First-principles data

1. Si₃Ge₂Sn (P3m1, no. 156), under uniaxial strain of +0.5% in the [0001] direction: PBE D(E) averaged from about 0.2 eV below to about 0.2 eV above EF 0.072 states/eV per atom, strain energy 0.254 meV atom⁻¹, uniaxial stress (+ tensile, − compressive) 0.659 GPa
2. ZnCu₅ (P3̄m1, no. 164), (112̄0) plane strained biaxially by +1.2%: PBE D(E) averaged from about 0.2 eV below to about 0.2 eV above EF 0.286 states/eV per atom
3. GaPb (C2/m), on the lattice of AlPb: PBE+D3 D(E) averaged from about 0.2 eV below to about 0.2 eV above EF 0.411 states/eV per atom, average Fermi velocity 11.13 10⁵ m/s
4. NbVS₄, isolated sheet, uniaxial strain εxx = -2%, x ∥ shortest lattice vector: WC D(E) averaged from about 0.2 eV below to about 0.2 eV above EF 0.609 states/eV per atom, DOS spin polarization near EF -21.21 %, maximum local spin moment 0.810 μB
5. Zn₄Pd₃Ag (R3̄m, no. 166), at 6 GPa: PBEsol D(E) averaged from about 0.2 eV below to about 0.2 eV above EF 0.362 states/eV per atom
6. MoSnS₄ (Cm, no. 8), (100) plane strained biaxially by -1.5%: PBE+D3(BJ) D(E) averaged from about 0.2 eV below to about 0.2 eV above EF 0.353 states/eV per atom, strain energy 4.617 meV atom⁻¹, mean biaxial stress (tension positive) -2.436 GPa
7. Pb₄C₃Ge (P4̄m2, no. 115), at 4 GPa: PBE (remark: doubtful) D(E) averaged from about 0.2 eV below to about 0.2 eV above EF 0.154 states/eV per atom
8. NbTaHfC₃ (P3m1, no. 156), under uniaxial strain of -3% in the [0001] direction: PW91 D(E) averaged from about 0.2 eV below to about 0.2 eV above EF 0.265 states/eV per atom
9. Co3NiFe4 (Im-3m): LDA (VWN) D(E) averaged from about 0.2 eV below to about 0.2 eV above EF 1.160 states/eV per atom, DOS spin polarization near EF -72.16 %, maximum local spin moment 2.704 μB
10. A15 trivanadium silicide: BLYP D(E) averaged from about 0.2 eV below to about 0.2 eV above EF 1.635 states/eV per atom
11. IrSn4 (Ccce), -1.5% biaxial strain in the (001) plane: PBE (remark: doubtful) D(E) averaged from about 0.2 eV below to about 0.2 eV above EF 0.431 states/eV per atom
12. PbZn4Se5 (I4/mmm), at 4.5 GPa: PBE (remark: doubtful) D(E) averaged from about 0.2 eV below to about 0.2 eV above EF 0.165 states/eV per atom
13. ordered Sn₀.₁₂₅Si₀.₈₇₅ (P3m1, no. 156), in the GeSi₇ lattice: PBEsol D(E) averaged from about 0.2 eV below to about 0.2 eV above EF 0.113 states/eV per atom
14. Gd2AuBi4 (P-4m2): PW91 D(E) averaged from about 0.2 eV below to about 0.2 eV above EF 0.479 states/eV per atom, DOS spin polarization near EF -8.97 %, maximum local spin moment 7.122 μB
15. NbWS4 (Cm), +2.4% uniaxial strain along [001], other dimensions held: PBE+D3(BJ) D(E) averaged from about 0.2 eV below to about 0.2 eV above EF 0.441 states/eV per atom, strain energy 6.145 meV atom⁻¹, uniaxial stress (+ tensile, − compressive) 4.937 GPa
16. MoSiC2 (P63mc): WC D(E) averaged from about 0.2 eV below to about 0.2 eV above EF 0.446 states/eV per atom
17. Bi₂InTl (P4/mmm, no. 123): PBEsol (remark: doubtful: the k-mesh, or the interpolation on it, may be too coarse) D(E) averaged from about 0.2 eV below to about 0.2 eV above EF 0.501 states/eV per atom, average Fermi velocity 6.503 10⁵ m/s
18. SmPd2Ga2 (I4/mmm): r2SCAN D(E) averaged from about 0.2 eV below to about 0.2 eV above EF 1.294 states/eV per atom, DOS spin polarization near EF 53.36 %, maximum local spin moment 5.373 μB
19. BiPtCa (P6̄m2, no. 187), at 2 GPa: r2SCAN D(E) averaged from about 0.2 eV below to about 0.2 eV above EF 0.260 states/eV per atom, average Fermi velocity 8.195 10⁵ m/s
20. InBAs₂ (R3m, no. 160): r2SCAN+D3(BJ) D(E) averaged from about 0.2 eV below to about 0.2 eV above EF 0.051 states/eV per atom
21. PdNiGeSi (Pm): PBEsol D(E) averaged from about 0.2 eV below to about 0.2 eV above EF 0.294 states/eV per atom, G_VRH 66.39 GPa, Young's modulus E in the Hill approximation 175.2 GPa
22. BeGeBi2 (R3m): rSCAN D(E) averaged from about 0.2 eV below to about 0.2 eV above EF 0.124 states/eV per atom
23. ordered In₀.₅Ga₀.₅As₀.₅Sb₀.₅ (P3m1, no. 156): LDA+SOC D(E) averaged from about 0.2 eV below to about 0.2 eV above EF 0.112 states/eV per atom
24. Ir₂RhTa (P4/mmm, no. 123): PBEsol D(E) averaged from about 0.2 eV below to about 0.2 eV above EF 0.397 states/eV per atom, average Fermi velocity 6.019 10⁵ m/s, direction-averaged ωp 5.442 eV, bare in-plane plasma frequency ωp,ab 5.559 eV, ħω_p,c 5.199 eV, orientation-averaged ρλ product 11.70 10⁻¹⁶ Ω m²
25. FeNi (R3̄m, no. 166): LDA D(E) averaged from about 0.2 eV below to about 0.2 eV above EF 0.969 states/eV per atom, average Fermi velocity 3.304 10⁵ m/s, DOS spin polarization near EF -47.61 %, maximum local spin moment 2.390 μB; vs expt.: Fe0.5Ni0.5 (alloy, Fm-3m): ordered moment = 2.6 μB (for Fe, neutron diffraction and magnetometry)
26. V6GaSn (Pm-3), spins ferromagnetic: PBE D(E) averaged from about 0.2 eV below to about 0.2 eV above EF 1.470 states/eV per atom, DOS spin polarization near EF -27.77 %, maximum local spin moment 0.295 μB
27. TiWS₂Se₂ (P3m1, no. 156), at 6 GPa: PBE D(E) averaged from about 0.2 eV below to about 0.2 eV above EF 0.311 states/eV per atom
28. Ti2SiGe (Pmmm), +3% biaxial strain in the (001) plane: PBE+SOC D(E) averaged from about 0.2 eV below to about 0.2 eV above EF 0.582 states/eV per atom
29. CsCl-type PbLi: PBEsol D(E) averaged from about 0.2 eV below to about 0.2 eV above EF 0.335 states/eV per atom, average Fermi velocity 14.26 10⁵ m/s, G_VRH 14.49 GPa, Young's modulus E in the Hill approximation 38.36 GPa, elastic stiffness coefficient c11 51.09 GPa, elastic stiffness coefficient c12 28.89 GPa
30. Cd₅ZnP₂BiAs (Amm2, no. 38): PBEsol D(E) averaged from about 0.2 eV below to about 0.2 eV above EF 0.102 states/eV per atom
31. PtVTe₄ (P2/m, no. 10), (001) plane strained biaxially by -1%: PBE+D3(BJ) D(E) averaged from about 0.2 eV below to about 0.2 eV above EF 0.554 states/eV per atom, DOS spin polarization near EF 42.83 %, maximum local spin moment 1.535 μB, strain energy 1.134 meV atom⁻¹, mean biaxial stress (tension positive) -0.660 GPa
32. Ga₃Au (Pm3̄n, no. 223): r2SCAN+SOC (remark: doubtful) D(E) averaged from about 0.2 eV below to about 0.2 eV above EF 0.387 states/eV per atom